{"formula": "orthorhombic As2Ga2K2O7", "sg": "Imm2", "xc": "DFT (r2SCAN)", "effective electron mass in the b direction [mₑ]": 0.95, "electron mass parallel to the a-axis [mₑ]": 2.3, "effective mass of electrons along the crystallographic c axis [mₑ]": 6.5}
{"formula": "BiFeO3", "sg": "R3m", "xc": "hybrid DFT (HSE06)", "theoretical minimum direct energy gap [eV]": 3.62, "theoretical E_g (with SOC) [eV]": 3.54}
{"formula": "tetragonal FeNi", "sg": "I41/amd", "xc": "DFT (r2SCAN)", "spontaneous magnetization [T]": 1.90, "spin polarization P at the Fermi energy [%]": -69, "observed": "FeNi (Fm-3m): saturation magnetisation 1.6 T (300 K, saturation flux density, quasi-static)"}
{"formula": "trigonal Cl6CsLiSb", "sg": "P312", "xc": "r2SCAN+rVV10", "effective mass of holes in the a–b plane [mₑ]": 24}